| crystal | symmetry | theory | electron effective mass [m_0] |
|---|---|---|---|
| rhombohedral Al3Y2N5 | R-3m, no. 166 | GGA-PBE | 0.35 |